Calculated properties

[MS1] Hg4Se3Te [R-3m]: computed band gap = 0.00 eV
[mBEEF] Ir4Sb4TeSe3 [R3]: computed band gap = 1.09 eV
[DFT-r2SCAN] Al2InB2As5 [Cm]: computed band gap = 0.63 eV
[DFT-r2SCAN] Pd3Hg2 [C2/m]: computed band gap = 0.00 eV
[DFT-HSE06] SrCa2Al [P4mm]: computed band gap = 0.00 eV
[DFT-HSE06] Zn2LaBaSi2 [P-3m1], -1% biaxial strain in the (0001) plane: computed band gap = 0.00 eV
[DFT-HSE06] Zn2CaP2 [P-3m1]: computed band gap = 1.56 eV
[DD-PBE0] ZnPb2Se3 [Cc], on the lattice of Cd2ZnSe3: computed band gap = 0.84 eV